Computed values

strontium-doped Hf0.5Zr0.5O2, monoclinic P21/c polymorph, 6.25% cation-site substitution, 3.12% of O sites vacant as compensation, stress-free, Hf15Zr15Sr2O62 SQS supercell, one configuration | PBEsol (remark: not checked against measurements) | average high-frequency dielectric constant ε∞ 5.01
scandium-doped tetragonal HfO2 (space group P42/nmc) with Sc on 6.25% of its cation sites and compensating vacancies on 1.56% of its O sites, epitaxial constraint: polar phase (111), biaxial strain -2%, orientation of lowest energy for this phase, 1 SQS, Hf30Sc2O63 | PBEsol (remark: not checked against measurements; the tetragonal cell is distorted, and is tetragonal only on average) | average high-frequency dielectric constant ε∞ 5.08
polar orthorhombic (Pca21) HfO2 with Nb on 6.25% of the cation sites and N on 3.12% of the anion sites, stress-free, one quasi-random Hf30Nb2O62N2 cell | PBEsol (remark: not checked against measurements) | average high-frequency dielectric constant ε∞ 5.38
monoclinic ZrO2 of space group P21/c doped with Al (3.12% of cation sites) and Sc (3.12% of cation sites), compensated by vacancies on 1.56% of O sites, stress-free, Zr30AlScO63 SQS supercell, one configuration | PBEsol (remark: not checked against measurements) | average high-frequency dielectric constant ε∞ 5.22
aluminum-doped tetragonal HfO2 (space group P42/nmc) with Al on 6.25% of its cation sites and compensating vacancies on 1.56% of its O sites, epitaxial constraint: polar phase (111), biaxial strain -2%, orientation of lowest energy for this phase, 1 SQS, Hf30Al2O63 | r2SCAN+rVV10 (remark: not checked against measurements; the tetragonal cell is distorted, and is tetragonal only on average) | average high-frequency dielectric constant ε∞ 4.61
neodymium-doped tetragonal HfO2 (space group P42/nmc) with Nd on 6.25% of its cation sites and compensating vacancies on 1.56% of its O sites, epitaxial constraint: polar phase (111), biaxial strain 0%, orientation of lowest energy for this phase, 1 SQS, Hf30Nd2O63 | r2SCAN (remark: not checked against measurements; the tetragonal cell is distorted, and is tetragonal only on average) | average high-frequency dielectric constant ε∞ 4.68
P42/nmc-phase HfO2 with 3.12% Y and 3.12% Gd cation substitution, compensated by vacancies on 1.56% of the O sites, stress-free, Hf30YGdO63 SQS supercell, one configuration | r2SCAN+rVV10 (remark: not checked against measurements) | average high-frequency dielectric constant ε∞ 4.72
lutetium-doped tetragonal ZrO2 (space group P42/nmc) with Lu on 6.25% of its cation sites and compensating vacancies on 1.56% of its O sites, epitaxial constraint: polar phase (111), biaxial strain +2%, orientation of lowest energy for this phase, 1 SQS, Zr30Lu2O63 | PBEsol (remark: not checked against measurements; the tetragonal cell is distorted, and is tetragonal only on average) | average high-frequency dielectric constant ε∞ 5.42